DFT results

Crystal & Space group & System & Functional & Computed E$_g$ [eV] \\
\hline
Sr$_2$BiSbO$_6$ & R-3, rhombohedral & at 4 GPa & N12-SX & 3.59 \\